(201) PdH surface [Pbam] | r2SCAN | work function: 5.2 eV
Ba2CaBi2 [I-42d] | r2SCAN+rVV10 | volume: 41 Å³ per atom